DFT results

We ran binary-encounter-Bethe (BEB) theory on Hartree-Fock orbitals with an ωB97M-V threshold on gaseous TiCpCl (name: chloro(cyclopentadienyl)titanium) (remark: not checked against measurements; Hartree-Fock's electronic state may differ from DFT's) and found that its electron-impact ionization rate coefficient (Maxwellian electrons, kT = 2 eV) is 7.5e-16 m³/s, its electron-impact ionization rate coefficient (Maxwellian electrons, kT = 3 eV) is 4.8e-15 m³/s, its electron-impact ionization rate coefficient (Maxwellian electrons, kT = 5 eV) is 2.7e-14 m³/s and its electron-impact ionization rate coefficient (Maxwellian electrons, kT = 10 eV) is 1.3e-13 m³/s.

We ran binary-encounter-Bethe (BEB) theory on Hartree-Fock orbitals with an ωB97M-V threshold on gaseous ScH(OMe)2 (name: hydridodimethoxoscandium) (remark: not checked against measurements; Hartree-Fock's electronic state may differ from DFT's) and found that its electron-impact ionization rate coefficient (Maxwellian electrons, kT = 2 eV) is 3.3e-16 m³/s, its electron-impact ionization rate coefficient (Maxwellian electrons, kT = 3 eV) is 2.6e-15 m³/s, its electron-impact ionization rate coefficient (Maxwellian electrons, kT = 5 eV) is 1.6e-14 m³/s and its electron-impact ionization rate coefficient (Maxwellian electrons, kT = 10 eV) is 8.4e-14 m³/s.

We ran binary-encounter-Bethe (BEB) theory on Hartree-Fock orbitals with an ωB97M-V threshold on gaseous Ru(C6H6)(cod) (name: (benzene)(1,5-cyclooctadiene)ruthenium) (remark: not checked against measurements; Hartree-Fock's electronic state may differ from DFT's) and found that its electron-impact ionization rate coefficient (Maxwellian electrons, kT = 2 eV) is 2e-15 m³/s, its electron-impact ionization rate coefficient (Maxwellian electrons, kT = 3 eV) is 1.2e-14 m³/s, its electron-impact ionization rate coefficient (Maxwellian electrons, kT = 5 eV) is 6.2e-14 m³/s and its electron-impact ionization rate coefficient (Maxwellian electrons, kT = 10 eV) is 2.9e-13 m³/s.

We ran binary-encounter-Bethe (BEB) theory on Hartree-Fock orbitals with an ωB97M-V threshold on gaseous PI3 (name: phosphorus triiodide) (remark: not checked against measurements) and found that its electron-impact ionization rate coefficient (Maxwellian electrons, kT = 2 eV) is 1e-15 m³/s, its electron-impact ionization rate coefficient (Maxwellian electrons, kT = 3 eV) is 7.1e-15 m³/s, its electron-impact ionization rate coefficient (Maxwellian electrons, kT = 5 eV) is 3.9e-14 m³/s and its electron-impact ionization rate coefficient (Maxwellian electrons, kT = 10 eV) is 1.7e-13 m³/s.

When gaseous GaCl3(NH3) (name: amminetrichlorogallium) is calculated with binary-encounter-Bethe (BEB) theory on Hartree-Fock orbitals with an ωB97M-V threshold (remark: not checked against measurements), the electron-impact ionization rate coefficient (Maxwellian electrons, kT = 2 eV) is 2.4e-16 m³/s, the electron-impact ionization rate coefficient (Maxwellian electrons, kT = 3 eV) is 2.4e-15 m³/s, the electron-impact ionization rate coefficient (Maxwellian electrons, kT = 5 eV) is 1.8e-14 m³/s and the electron-impact ionization rate coefficient (Maxwellian electrons, kT = 10 eV) is 9.9e-14 m³/s.

When gaseous SeOF4 (name: tetrafluorooxoselenium) is calculated with binary-encounter-Bethe (BEB) theory on Hartree-Fock orbitals with an ωB97M-V threshold (remark: not checked against measurements), the electron-impact ionization rate coefficient (Maxwellian electrons, kT = 2 eV) is 1.4e-17 m³/s, the electron-impact ionization rate coefficient (Maxwellian electrons, kT = 3 eV) is 2.3e-16 m³/s, the electron-impact ionization rate coefficient (Maxwellian electrons, kT = 5 eV) is 2.8e-15 m³/s and the electron-impact ionization rate coefficient (Maxwellian electrons, kT = 10 eV) is 2.5e-14 m³/s.

We ran binary-encounter-Bethe (BEB) theory on Hartree-Fock orbitals with an ωB97M-V threshold on gaseous MnI (name: manganese monoiodide) (remark: not checked against measurements; Hartree-Fock's electronic state may differ from DFT's) and found that its electron-impact ionization rate coefficient (Maxwellian electrons, kT = 2 eV) is 1e-15 m³/s, its electron-impact ionization rate coefficient (Maxwellian electrons, kT = 3 eV) is 5.7e-15 m³/s, its electron-impact ionization rate coefficient (Maxwellian electrons, kT = 5 eV) is 2.6e-14 m³/s and its electron-impact ionization rate coefficient (Maxwellian electrons, kT = 10 eV) is 9.8e-14 m³/s.

When gaseous AlH2(SH) (name: dihydrido(sulfanyl)aluminium) is calculated with binary-encounter-Bethe (BEB) theory on Hartree-Fock orbitals with an ωB97M-V threshold (remark: not checked against measurements), the electron-impact ionization rate coefficient (Maxwellian electrons, kT = 2 eV) is 2.4e-16 m³/s, the electron-impact ionization rate coefficient (Maxwellian electrons, kT = 3 eV) is 2.1e-15 m³/s, the electron-impact ionization rate coefficient (Maxwellian electrons, kT = 5 eV) is 1.3e-14 m³/s and the electron-impact ionization rate coefficient (Maxwellian electrons, kT = 10 eV) is 6.5e-14 m³/s.

When gaseous RhCp(CO)(PH3) (name: carbonyl(cyclopentadienyl)(phosphine)rhodium) is calculated with binary-encounter-Bethe (BEB) theory on Hartree-Fock orbitals with an ωB97M-V threshold (remark: not checked against measurements; Hartree-Fock's electronic state may differ from DFT's), the electron-impact ionization rate coefficient (Maxwellian electrons, kT = 2 eV) is 1.2e-15 m³/s, the electron-impact ionization rate coefficient (Maxwellian electrons, kT = 3 eV) is 6.8e-15 m³/s, the electron-impact ionization rate coefficient (Maxwellian electrons, kT = 5 eV) is 3.6e-14 m³/s and the electron-impact ionization rate coefficient (Maxwellian electrons, kT = 10 eV) is 1.7e-13 m³/s.

When gaseous Cu(PH3) (name: (phosphine)copper) is calculated with binary-encounter-Bethe (BEB) theory on Hartree-Fock orbitals with an ωB97M-V threshold (remark: not checked against measurements; Hartree-Fock's electronic state may differ from DFT's), the electron-impact ionization rate coefficient (Maxwellian electrons, kT = 2 eV) is 2.1e-15 m³/s, the electron-impact ionization rate coefficient (Maxwellian electrons, kT = 3 eV) is 7.5e-15 m³/s, the electron-impact ionization rate coefficient (Maxwellian electrons, kT = 5 eV) is 2.5e-14 m³/s and the electron-impact ionization rate coefficient (Maxwellian electrons, kT = 10 eV) is 7.8e-14 m³/s.

When gaseous Sb(SH) (name: (sulfanyl)antimony) is calculated with binary-encounter-Bethe (BEB) theory on Hartree-Fock orbitals with an ωB97M-V threshold (remark: not checked against measurements), the electron-impact ionization rate coefficient (Maxwellian electrons, kT = 2 eV) is 7.3e-16 m³/s, the electron-impact ionization rate coefficient (Maxwellian electrons, kT = 3 eV) is 4.4e-15 m³/s, the electron-impact ionization rate coefficient (Maxwellian electrons, kT = 5 eV) is 2.2e-14 m³/s and the electron-impact ionization rate coefficient (Maxwellian electrons, kT = 10 eV) is 8.7e-14 m³/s.

We ran binary-encounter-Bethe (BEB) theory on Hartree-Fock orbitals with an ωB97M-V threshold on gaseous NbI3 (name: niobium triiodide) (remark: not checked against measurements; its ionization threshold is unsure; Hartree-Fock's electronic state may differ from DFT's) and found that its electron-impact ionization rate coefficient (Maxwellian electrons, kT = 2 eV) is 1e-15 m³/s, its electron-impact ionization rate coefficient (Maxwellian electrons, kT = 3 eV) is 7.2e-15 m³/s, its electron-impact ionization rate coefficient (Maxwellian electrons, kT = 5 eV) is 4e-14 m³/s and its electron-impact ionization rate coefficient (Maxwellian electrons, kT = 10 eV) is 1.7e-13 m³/s.